DFT results

Formula & Symmetry & Case & Functional & Remark & Result \\
\hline
BiY₅Zn₂ & I4/mcm & - & DFT-r2SCAN & - & DOS near E_F (about ±0.4 eV) 0.795 states/eV per atom \\
Ba₂H₂S & P3̄m1 & Sb substituting for S (Sb_S), 1 in 6 & MACE-MPA-0 (machine-learned potential) & - & substitutional energy 2.96 eV \\
Br₂Cr (001) & P4₂/mnm & 3.7 Å film & HISS & doubtful: it includes the strain energy of another functional's geometry & γ_surf 0.21 J/m^2 \\
Fe₂GaTi₃ (110) & P4/mmm & 6.2 Å film & DFT-r2SCAN & - & ⟨d_NN⟩ 2.509 Å; slab thickness d between the centres of the outermost atoms 4.422 Å; minimum interatomic distance 2.370 Å \\
Co3GaAl2 & P4/mmm & Cu substituting for Ga, 1 in 4 & DFT-r2SCAN & - & DOS near E_F (about ±0.4 eV) 0.392 states/eV per atom \\
Ni₆Pt₅V & Immm & - & DFT-r2SCAN & - & DOS near E_F (about ±0.4 eV) 1.280 states/eV per atom \\
CaCu₃La₂ & P4/mmm & Hf substituting for La (Hf_La), 1 in 8 & DFT-PBEsol & - & DOS near E_F (about ±0.4 eV) 0.813 states/eV per atom \\
Ga₃Pt₂Sc₃ & - & thin film exposing the (101̄0) face, about 12 Å thick (on the ordered crystal's own axes), with Ni for the outermost Pt & DFT-HSE06 & - & calculated energy gap 0.00 eV \\